Calculated properties

GW (G₀W₀@PBE) run on zincblende cadmium(II) sulfide, under 2 GPa pressure finished: calculated E_g (direct) = 2.011 eV [experiment: CdS (sphalerite, F-43m) at ambient pressure: band gap 2.4 eV]
r²SCAN run on VNaGe3O8 (P-1) finished: magnetization M = 0.00 Bohr magnetons per atom
GGA-PBEsol run on CaH12O6Br2 (P321), -1% uniaxial strain parallel to [0001] finished: m_e* = 0.40 m0
PBE0@PBE run on Sr3GaPO7 (P63mc), on the lattice of Ba3GaPO7 finished: calculated E_g (direct) = 5.225 eV
GW (G₀W₀@PBE) run on GeSi3O8 (C2/m) finished: calculated E_g (direct) = 6.156 eV
PET-MAD-S 1.6 (machine-learned potential) run on SnSi2Ge3 (Cm), ordered Cm structure with 50% unlike-atom pairs finished: V/N = 23.6 Å³ per atom
MACE-MPA-0 (machine-learned potential) run on Ta2PbBa3O9 (P63/mmc) finished: V/N = 17.3 Å³ per atom
r2SCAN+rVV10 run on LaLuO3 (P63/mmc), on the lattice of YLuO3 finished: calculated energy band gap = 3.93 eV [experiment: unstrained LaLuO3 (perovskite, Pnma): optical gap 5.6 eV]